DFT results

At the r²SCAN level, OsRuSi2 in #4 (remark: without LO-TO splitting) shows an ω_max(Γ) of 466 cm-1.